compound	space group	case	functional	remark	result
monoclinic Pb₂HgSn₃Se₆	C2/m	ε_[010] = -2%, uniaxial	ωB97X	-	calculated minimum direct band gap 4.933 eV
trigonal PbCdSe₂	P3m1	-	rVV10	-	θ_D from elastic constants 119.8 K
trigonal InGaAlN₃	P3m1	-	PET-OMat-S (machine-learned potential)	without LO-TO splitting	highest-frequency Γ mode without LO–TO splitting 725 1/cm
rhombohedral Ga₂LuAlS₆	R3	-	r²SCAN+SOC	-	electron effective mass m* 0.26 m_e
rhombohedral ZnAlPTe	R3m	-	HSE	-	calculated bandgap 1.95 eV
orthorhombic InGa₃Al₂P₆	Pmm2	-	GFN1-xTB (tight binding)	-	bulk modulus B 71 GPa
triclinic Sc₃CuO₆	P1̄	+3% equibiaxial strain in (010)	r²SCAN+D3(BJ)-ATM	doubtful	mean electronic dielectric constant ε_∞ 6.065; long-wavelength index of refraction (isotropic average) 2.463
monoclinic Ca₃Sn₂PbTe₆	C2/m	-	HSE	-	a-axis lattice constant 14.32 angstrom; unit cell dimension b 6.399 angstrom; lattice parameter c 9.058 angstrom; volumetric mass density 5.612 g/cm³; mean distance to the closest neighbouring atom 3.180 angstrom; conventional unit-cell parameter β 108.5 degrees
orthorhombic DyTi₂Co₂	Fmmm	-	r²SCAN	doubtful: the cell isn't fully relaxed	volume 16.7 A^3/atom
monoclinic Ti₂Zr₂N₃	C2/m	-	HISS	-	calculated bandgap 0.00 eV
HfRhPt	P63/mmc	-	PET-MAD-S 1.6 (machine-learned potential)	without LO-TO splitting	highest-frequency Γ mode without LO–TO splitting 178 1/cm
InSbS4	P2/m	-1% uniaxial strain along [010]	optPBE-vdW	-	volume 24.0 A^3/atom
triclinic Mg₆S₃OSe₂	P1	-	HSE06+BSE	-	RI at 589 nm (incl. excitons) 2.289
orthorhombic KAlS₃	Cmc2₁	-	r²SCAN	-	electron effective mass m* 0.80 m_e
orthorhombic GeAsSe	Pnna	-1.5% equibiaxial strain in (001)	PET-MAD-S 1.6+D3(BJ) (machine-learned potential)	without LO-TO splitting	highest-frequency Γ mode without LO–TO splitting 320 1/cm
monoclinic Y₃Zn₂CdIn₆	C2/m	-	HSE	-	volume 23.1 A^3/atom